Computed values

r2SCAN+rVV10 gives cubic sodium tetraselenophosphate a K0 of 25 GPa.
r2SCAN+U predicts that Li5Mn3Ti2O10 [P-1] has a shear elastic modulus of 59 GPa and a Young's modulus E of 149 GPa.
r2SCAN meta-GGA gives Mo6 Se8 Sn1 [R-3] a calculated density of 6.89 g/cm^3, a decomposition energy ΔEd (compound minus competing phases) of 28 meV atom⁻¹, an E_coh of 4.39 eV atom⁻¹ and a DOS(EF) of 0.45 per eV per atom.
r2SCAN meta-GGA gives the (2 1 1) facet of Co1 Hf2 Tc1 [Fm-3m] a surface energy γ of 2.72 J/m^2.
HSE06 hybrid DFT predicts that Cs1 S4 [Pbcm] has a theoretical direct band gap of 2.20 eV and a theoretical band gap including spin-orbit coupling of 2.17 eV.
the RPA on the volume (on r2SCAN's orbitals) gives B2 Os2 Th1 [Fddd] a RPA equilibrium volume of 15.08 Å³/atom.
r2SCAN+U gives O5 V1 Y2 [C2/c] a shear elastic modulus of 50 GPa and a Young's modulus E of 127 GPa.
derived from r2SCAN and from diffusion Monte Carlo on cohesion (with LDA's fixed nodes) gives Al4 O8 Si1 [C2/m] a cohesive energy density (CED) from diffusion quantum Monte Carlo of 0.675 eV/Å³.
r2SCAN meta-GGA predicts that Fe1 Li2 O8 Ti3 [R3m] has an average volume per atom of 10.4 Å³/atom.
HSE06 hybrid DFT predicts that CuPt-ordered GaAlAs2 has a theoretical direct band gap of 1.72 eV and a theoretical band gap including spin-orbit coupling of 1.61 eV.
DD-r2SCANH with spin-orbit coupling predicts that Cd5Se4S [P3m1] has an offset of the lowest direct gap above the band gap computed with DD-r²SCANH of 0.00 eV.
r2SCAN meta-GGA gives uranyl divanadate [P2_1/c] a K0 of 41 GPa.
r2SCAN meta-GGA gives KMgPO4·6H2O [Pmn21] a formation energy per atom of -1.53 eV atom⁻¹. Experimentally, it has a formation enthalpy of -3724.3 kJ/mol for KMgPO4(H2O)6 (298 K).
r2SCAN meta-GGA gives the (1 0 -2) facet of As3 Ca2 [P2/c] (remark: may be polar) a surface energy γ of 0.60 J/m^2.
r2SCAN meta-GGA gives Bi1 S2 Sc4 [Cmcm] a K0 of 88 GPa.
r2SCAN+U predicts that Hg1 Mg1 O2 [R-3m] has a formation energy per atom of -1.76 eV atom⁻¹.
r2SCAN+U+rVV10 predicts that B2 Ba1 Cu1 O5 [C2] (remark: the magnetic order is undecided) has a largest local moment of 0.71 μ_B, a magnetization of 0.10 T and an energy by which FM order is favored over the best competing order of 0.0 meV per magnetic atom.
r2SCAN meta-GGA predicts that Zr3Co [Cmcm] has a largest local moment of 0.86 μ_B, a magnetization of 0.00 T, an absolute value of the spin polarization at EF of 0.00 % and an energy by which FM order is favored over the best competing order of -14 meV per magnetic atom.
r2SCAN meta-GGA predicts that Pt4 Si1 [P4/nmm] has a calculated density of 17.45 g/cm^3, a decomposition energy ΔEd (compound minus competing phases) of 4 meV atom⁻¹, an E_coh of 5.96 eV atom⁻¹ and a DOS(EF) of 0.45 per eV per atom.
r2SCAN meta-GGA gives the (1 1 0) facet of Al3 Mn2 [P4_132] a vacuum work function of 4.25 eV.
HSE06 hybrid DFT gives Al2 Se4 Sr1 [Cccm] a theoretical direct band gap of 4.07 eV.
r2SCAN meta-GGA gives the (11-20) facet of N6 Ti1 Zr5 [P6_3/mcm] a vacuum work function of 3.19 eV.
HSEsol predicts that Cu5 Fe1 O8 [F-43m] has a theoretical direct band gap of 1.03 eV, a calculated density of 6.12 g/cm^3 and a decomposition energy ΔEd (compound minus competing phases) of 155 meV atom⁻¹.
r2SCAN+rVV10 predicts that the (0001) facet of aluminum monosulfide [R3m] has a surface energy γ of 0.12 J/m^2.